Task: estimate the scalar-relativistic r²SCAN result for a free pair of neutral lutetium atoms (lowest state found, φ defined by V(r) = (Z_1Z_2e²/4πε_0r)φ(r)) (remark: not checked against measurements).
Answer: screening function (0.9 Å apart) 0.00527, screening function (1 Å apart) 0.00347, screening function (1.1 Å apart) 0.00232, screening function (1.2 Å apart) 0.00159, screening function (1.3 Å apart) 0.00109 and screening function (1.4 Å apart) 0.000749